Calculations on cubic strontium titanate (+2% equibiaxial strain in (001)) with PET-OMat-S (machine-learned potential) yield a strain energy Es of 9.973 meV/atom and a ⟨σ∥⟩ (tension positive) of 6.240 GPa. With LDA, we obtain for In₂AlAs₂Sb (space group Imm2) (uniaxial [001] strain of +2.4%, laterally clamped) a strain energy Es of 3.434 meV/atom and a uniaxial normal stress (compression negative) of 1.917 GPa. With rigid-ion Morse (force field), we obtain for Sr₃Ti₂SnO₉ (space group P4/mmm) (-0.8% [001] uniaxial strain) a strain energy Es of 0.523 meV/atom and a uniaxial normal stress (compression negative) of -1.692 GPa. With GFN1-xTB (tight binding), we obtain for α-silicon nitride (-2.25% biaxial strain parallel to (0001), zero out-of-plane strain) a strain energy Es of 16.22 meV/atom and a ⟨σ∥⟩ (tension positive) of -10.50 GPa. Calculations on antifluorite beryllium carbide (+1.5% [110] uniaxial strain) with CHGNet 0.3.0 (machine-learned potential) yield a strain energy Es of 0.163 meV/atom and a uniaxial normal stress (compression negative) of 0.671 GPa. Calculations on BaTiO3 (space group Amm2) (-1.6% uniaxial strain along [100]) with PET-MAD-S 1.6 (machine-learned potential) yield a strain energy Es of 2.138 meV/atom and a uniaxial normal stress (compression negative) of -3.254 GPa. With SevenNet-0+D3(BJ) (machine-learned potential), we obtain for Sn₅SiGe₆ (space group P3m1) (-2% equibiaxial strain in (112̄0)) a strain energy Es of 3.909 meV/atom and a ⟨σ∥⟩ (tension positive) of -1.128 GPa. With r2SCAN, we obtain for Ca₅Ga₂As₆ (space group Pbam) (+2.4% biaxial strain parallel to (100), zero out-of-plane strain) a strain energy Es of 11.08 meV/atom and a ⟨σ∥⟩ (tension positive) of 3.025 GPa. Calculations on Ta₂NbN₃ (space group Cm) (-2.4% biaxial strain parallel to (001), zero out-of-plane strain) with MACE-MPA-0 (machine-learned potential) yield a strain energy Es of 39.02 meV/atom and a ⟨σ∥⟩ (tension positive) of -25.55 GPa. With Tersoff (force field), we obtain for Ge₂Si (space group P3m1) (-2% [112̄0] uniaxial strain) a strain energy Es of 3.908 meV/atom and a uniaxial normal stress (compression negative) of -2.854 GPa. With SevenNet-l3i5 (machine-learned potential), we obtain for SnS (space group Pnma) (+2% uniaxial strain along [001]) a strain energy Es of 0.459 meV/atom and a uniaxial normal stress (compression negative) of 0.285 GPa. Calculations on rock-salt PbTe (space group Fm-3m) (+2% biaxial strain in the (001) plane) with WC yield a strain energy Es of 10.15 meV/atom and a ⟨σ∥⟩ (tension positive) of 2.310 GPa. Calculations on TaNbP2 (space group Pmm2) (-2% biaxial strain in the (001) plane) with PET-OMAD-S (machine-learned potential) yield a strain energy Es of 13.65 meV/atom and a ⟨σ∥⟩ (tension positive) of -7.070 GPa. Calculations on KLiBi₂O₆ (space group R32) (-3% [11̄00] uniaxial strain) with LDA yield a strain energy Es of -13.27 meV/atom and a uniaxial normal stress (compression negative) of -5.206 GPa. With rigid-ion Morse (force field), we obtain for Zn2SnGeO6 (space group R3) (-1.5% uniaxial strain along [0001]) a strain energy Es of 2.112 meV/atom and a uniaxial normal stress (compression negative) of -4.344 GPa. Calculations on MgZn₃Cd₂O₆ (space group Cm) (+1% equibiaxial strain in (100)) with SevenNet-l3i5 (machine-learned potential) yield a strain energy Es of 1.157 meV/atom and a ⟨σ∥⟩ (tension positive) of 1.346 GPa. Calculations on cubic perovskite silver tantalate (-1% equibiaxial strain in (001)) with CHGNet 0.3.0 (machine-learned potential) yield a strain energy Es of 3.309 meV/atom and a ⟨σ∥⟩ (tension positive) of -4.265 GPa. With r2SCAN, we obtain for InGa3As4 (space group Amm2) (+4.5% biaxial strain in the (001) plane, other dimensions held) a strain energy Es of 40.99 meV/atom and a ⟨σ∥⟩ (tension positive) of 5.504 GPa. Calculations on a sheet of Bi3SbS3Te3 (+2% biaxial strain in its plane) with MACE-MPA-0 (machine-learned potential) yield a strain energy Es of 5.057 meV/atom and a mean in-plane 2D stress (positive = tensile) of 1.237 N/m. With PBE, we obtain for Cd₂Zn₄S₃Te₃ (space group Cm) (+1% equibiaxial strain in (001)) a strain energy Es of 1.165 meV/atom and a ⟨σ∥⟩ (tension positive) of 0.697 GPa. Calculations on Ti2V2CN (space group C2/m) (+1% biaxial strain in the (001) plane, other dimensions held) with GFN1-xTB (tight binding) yield a strain energy Es of 3.169 meV/atom and a ⟨σ∥⟩ (tension positive) of 3.648 GPa. Calculations on K₂TaNbO₆ (space group Amm2) (-0.75% equibiaxial strain in (001)) with PBEsol yield a strain energy Es of 2.030 meV/atom and a ⟨σ∥⟩ (tension positive) of -3.167 GPa. Calculations on Zn3S2Se (space group I-4m2) (-0.5% biaxial strain in the (001) plane) with Stillinger-Weber (force field) yield a strain energy Es of 0.326 meV/atom and a ⟨σ∥⟩ (tension positive) of -0.498 GPa. Calculations on GaAlP₂ (space group R3m) (+3.6% biaxial strain parallel to (0001), zero out-of-plane strain) with PET-OMAD-S (machine-learned potential) yield a strain energy Es of 30.25 meV/atom and a ⟨σ∥⟩ (tension positive) of 6.145 GPa.